DFT results

| crystal | space group | method | result |
|---|---|---|---|
| Mg2ZnGa2 | Amm2, no. 38 | DFT (r2SCAN) | partial DOS of Zn 3d states at EF per eV and Zn atom 0.009; partial DOS of Ga 4s states at EF per eV and Ga atom 0.077; partial DOS of Ga 4p states at EF per eV and Ga atom 0.40 |
| NaGa2I8 | C2/m, no. 12 | r2SCAN+rVV10 | nearest-neighbour bond length d(Ga–I) 2.55 Å; nearest-neighbour bond length d(Na–I) 3.11 Å |
| YSc3Ag4 | P4/mmm, no. 123 | DFT (r2SCAN) | imaginary part of the interband dielectric function at 3 eV 7.5; imaginary part of the interband dielectric function at 5 eV 5.5 |
| LaIrSi3 | I4mm | DFT (r2SCAN) | ωp 4.02 eV; root mean square (RMS) electron velocity on the Fermi surface 6.03 ×10⁵ m/s; ρ·λ 19.2 ×10⁻¹⁶ Ω m²; lowest free-carrier plasma energy 4.00 eV; highest plasma frequency ωp in any direction 4.08 eV; ρ × λ (best axis) 17.8 ×10⁻¹⁶ Ω m² |